GGA-PBEsol run on Ru4Rh (P-3m1), Pt substituting for Ru (site 1 of 4), 12.5% Pt finished: N(E) within ~0.4 eV of EF = 1.015 states/eV per atom
r2SCAN+rVV10 run on cubic NbNi5 (F-43m, cubic), W incorporated on the Nb sublattice, sublattice concentration 1/4 finished: N(E) within ~0.4 eV of EF = 0.808 states/eV per atom
GGA-PBEsol run on Mo3MnGa2C2 (P3m1), neutral N interstitial, 32-atom cell finished: N(E) within ~0.4 eV of EF = 0.564 states/eV per atom, spin polarization near EF = -6.91 %, net μ_spin per cell = 5.555 μ_B, largest atomic spin magnetic moment = 1.380 μ_B
HSE run on tetragonal ordered Ta0.5Nb2.5Ir (P-4m2, tetragonal) finished: N(E) within ~0.4 eV of EF = 0.479 states/eV per atom
r2SCAN+SOC run on D0c Pt3Al finished: N(E) within ~0.4 eV of EF = 0.500 states/eV per atom
HSE run on hexagonal Sr3FeN3 (P6_3/m, hexagonal), Y incorporated on the Sr sublattice, sublattice concentration 1/12 finished: N(E) within ~0.4 eV of EF = 0.092 states/eV per atom, spin polarization near EF = -53.29 %, net μ_spin per cell = 0.995 μ_B, largest atomic spin magnetic moment = 3.093 μ_B
r²SCAN run on MnCoNiSe3, P incorporated on the Se sublattice (next to 2 Mn and 3 Ni) in a sheet, sublattice concentration 1/18 (remark: doubtful: the cells may be in different spin or electronic states, so their differences needn't come from the stated change) finished: N(E) within ~0.4 eV of EF = 0.494 states/eV per atom, spin polarization near EF = 29.10 %, net μ_spin per cell = 31.73 μ_B, largest atomic spin magnetic moment = 3.946 μ_B
HSE run on L21 Ni2CuSb, neutral Cu vacancy, 32-atom host supercell finished: N(E) within ~0.4 eV of EF = 0.349 states/eV per atom